Task: estimate the DD-PBE0 on HSE06 geometries result for a substitutional copper impurity at the gallium site in wurtzite GaN (charge +1, spin 3/2, about C3v symmetry, nucleus: Ga with 4 N at 1.93 to 1.98 Å, 3.2 Å from the atom with the most spin, mean of 3 alike) (remark: the isotropic part lacks core polarization).
Answer: ⁶⁹Ga isotropic hyperfine coupling -20.1 MHz and dipolar hyperfine coupling T(⁶⁹Ga) (A∥ = A_iso + 2T) 1.27 MHz